{"formula": "AlPO₄", "sg": "I-4", "case": "(1 0 0) surface plane, 10.1 Å thick film", "xc": "GGA-PBE", "remark": "doubtful: it includes the strain energy of another functional's geometry", "surface energy [J/m^2]": 1.0}